Crystal	Space group	System	Method	Remark	Result
Sr2ZnS3	Pnma	La on Sr's site, site 4c at 0.08 0.25 0.21	r2SCAN with HSE06 band edges	further charges may be stable	number of unpaired electrons (q = +1) 0.00; number of unpaired electrons (q = 0) 1
GaAl3N4	P-43m	Fe on Ga's site, in the growth that favours it most	r2SCAN with HSE06 band edges	-	defect formation energy ΔHD,q (q = +3, EF = EV) 0.18 eV; defect formation energy ΔHD,q (q = +2, EF = EV) 0.11 eV; defect formation energy ΔHD,q (q = +1, EF = EV) 0.49 eV; defect formation energy ΔHD,q (q = 0, EF = EV) 1.42 eV; defect formation energy ΔHD,q (q = -1, EF = EV) 5.15 eV; defect formation energy ΔHD,q (q = -2, EF = EV) 10.38 eV
IOTm	P4/nmm	I vacancy defect	HSE06	4f levels left out	transition level ε(+/0) measured from the VBM 3.41 eV; donor ionization energy (+/0) 0.87 eV; acceptor ionization energy (0/-) 3.98 eV; transition level ε(0/-) measured down from the CBM 0.29 eV
(0 0 1) Au3La3Mg2Sn surface	Amm2	terminated by 2 Mg over Au	r²SCAN	-	work function φ 3.4 eV
γ-MnP4	-	P vacancy defect, Wyckoff position 4a (0.29, 0.06, 0.52)	r2SCAN with HSE06 band edges	further charges may be stable	number of unpaired electrons (q = 0) 1; number of unpaired electrons (q = -1) 0.00; number of unpaired electrons (q = -2) 1; number of unpaired electrons (q = -3) 0.00
LiNbO3-type O3SnZn	R3c	Sn antisite on the Zn site, at the defect's most favorable μ limit	r2SCAN with HSE06 band edges	further charges may be stable	E_form (EF at midgap) -2.18 eV
(0 0 1) BaS2Zn surface	Pnma	terminated by S over Ba, from the bulk band edges	HSE06	-	electron affinity χ 3.1 eV
(0 1 0) O2Ta surface	Pbca	terminated by half a layer of O over Ta, O, O, Ta, 2 O and Ta	r²SCAN	-	isotropic surface stress f (tensile positive) -3.3 N/m